Simulation summary

Formula & Space group & Case & Functional & Remark & Result \\
\hline
(11$\bar{2}$0)-oriented hexagonal calcium platinum arsenide CaPtAs surface & P$\bar{6}$m2 & 4.2 Å thick layer & r2SCAN+SOC & - & N(E) within ~0.2 eV of E$_F$ 0.477 states/eV per atom \\
tetragonal Ti$_2$PtNi$_2$ intermetallic & P4/mbm & (100)-oriented surface, 13.4 Å thick layer & HSE06 hybrid DFT & - & N(E) within ~0.2 eV of E$_F$ 0.376 states/eV per atom \\
monoclinic Fe$_4$Pt$_2$Pd$_3$ intermetallic & C2/m & (100)-oriented surface, 8.0 Å thick layer & HSE06 hybrid DFT & - & N(E) within ~0.2 eV of E$_F$ 0.336 states/eV per atom; degree of spin polarisation around E$_F$ -31.61 %; maximum spin magnetic moment on a single atom 3.611 μB \\
tetragonal HfNb$_2$Ga$_2$ intermetallic & P4/mbm & (100)-oriented surface, 14.0 Å thick layer & DFT (PBEsol) & - & N(E) within ~0.2 eV of E$_F$ 0.927 states/eV per atom \\
(100)-oriented tetragonal titanium molybdenum carbide Ti$_3$MoC$_4$ surface & I4/mmm & 8.6 Å thick layer & DFT (PBEsol) & - & N(E) within ~0.2 eV of E$_F$ 0.240 states/eV per atom \\
monoclinic Mg$_3$Y$_4$Ru$_2$ intermetallic & P2/m & (110)-oriented surface, 10.2 Å thick layer & HSE06 hybrid DFT & - & N(E) within ~0.2 eV of E$_F$ 0.587 states/eV per atom \\
ScIrO4 & P21/c & (010) surface, 7.6 Å film & r2SCAN meta-GGA & - & N(E) within ~0.2 eV of E$_F$ 0.459 states/eV per atom \\
orthorhombic Hf$_2$Zn$_2$Ga intermetallic & Cmmm & (110)-oriented surface, 4.0 Å thick layer & r2SCAN meta-GGA & - & N(E) within ~0.2 eV of E$_F$ 0.736 states/eV per atom \\
tetragonal Ti$_2$MnIn intermetallic & P4/mmm & (110)-oriented surface, 4.3 Å thick layer & r2SCAN+rVV10 & - & N(E) within ~0.2 eV of E$_F$ 0.748 states/eV per atom \\
tetragonal barium magnesium silicide BaMg$_2$Si$_2$ & I4/mmm & - & r2SCAN+SOC & - & N(E) within ~0.2 eV of E$_F$ 0.169 states/eV per atom \\
cubic RuPtZnAl intermetallic & F$\bar{4}$3m & (110)-oriented surface, 12.7 Å thick layer & rev-vdW-DF2 & doubtful & N(E) within ~0.2 eV of E$_F$ 0.532 states/eV per atom \\
Sc3Pt2 & P-3m1 & - & DFT (PBEsol) & - & N(E) within ~0.2 eV of E$_F$ 0.529 states/eV per atom; modulus of rigidity (Hill average) 48.02 GPa; E$_{VRH}$ 127.0 GPa; elastic constant C$_{11}$ 176.4 GPa; elastic constant C$_{12}$ 86.16 GPa; elastic constant C$_{13}$ 90.17 GPa \\
rhombohedral Au$_2$AgZn$_4$ intermetallic & R$\bar{3}$m & (0001)-oriented surface, 13.8 Å thick layer & HSE12s & - & N(E) within ~0.2 eV of E$_F$ 0.258 states/eV per atom \\
monoclinic CoAuCu$_4$Sn$_6$ intermetallic & C2/m & (100)-oriented surface, 12.5 Å thick layer & r2SCAN meta-GGA & - & N(E) within ~0.2 eV of E$_F$ 0.526 states/eV per atom \\
(010)-oriented orthorhombic chromium nitride Cr$_4$N surface & Fdd2 & 4.6 Å thick layer & EV93 & doubtful & N(E) within ~0.2 eV of E$_F$ 0.554 states/eV per atom; degree of spin polarisation around E$_F$ -2.97 %; maximum spin magnetic moment on a single atom 2.071 μB \\
rhombohedral MnFe$_4$ intermetallic & R$\bar{3}$m & - & LDA (VWN) & - & N(E) within ~0.2 eV of E$_F$ 1.203 states/eV per atom; degree of spin polarisation around E$_F$ 45.03 %; maximum spin magnetic moment on a single atom 1.985 μB \\
(001)-oriented tetragonal magnesium cobalt germanide MgCo$_4$Ge$_6$ surface & I$\bar{4}$2m & 8.6 Å thick layer & DFT-LDA & doubtful: the average over energy may be far from the value at the Fermi level itself, and can even change the other way & N(E) within ~0.2 eV of E$_F$ 0.403 states/eV per atom \\
tetragonal FeCu$_8$ intermetallic & I4/mmm & - & vdW-DF2 & not the ground state & N(E) within ~0.2 eV of E$_F$ 0.623 states/eV per atom; degree of spin polarisation around E$_F$ -56.57 %; maximum spin magnetic moment on a single atom 2.381 μB \\
Hf4Ru3Ir & I4/mmm & (100) surface, 9.1 Å film & HISS & - & N(E) within ~0.2 eV of E$_F$ 0.409 states/eV per atom \\
monoclinic VSn$_3$SSe$_7$ & Cm & two-dimensional (2D) nanosheet, 1L nanosheet & rVV10 & - & N(E) within ~0.2 eV of E$_F$ 0.260 states/eV per atom; degree of spin polarisation around E$_F$ 39.37 %; maximum spin magnetic moment on a single atom 0.785 μB \\
rhombohedral MgYPd$_4$Sn$_2$ intermetallic & R$\bar{3}$m & (10$\bar{1}$0)-oriented surface, 5.3 Å thick layer & r2SCAN+SOC & - & N(E) within ~0.2 eV of E$_F$ 0.456 states/eV per atom \\
V4Cr2Mn3 & P-3m1 & - & r2SCAN meta-GGA & - & N(E) within ~0.2 eV of E$_F$ 0.512 states/eV per atom \\
LaRu2GeN & Cmcm & (100) surface, 3.9 Å film & r2SCAN meta-GGA & - & N(E) within ~0.2 eV of E$_F$ 0.574 states/eV per atom \\
tetragonal Sc$_5$Cu$_4$Al intermetallic & P4/mmm & (101)-oriented surface, 12.6 Å thick layer & BEEF-vdW & doubtful & N(E) within ~0.2 eV of E$_F$ 0.904 states/eV per atom \\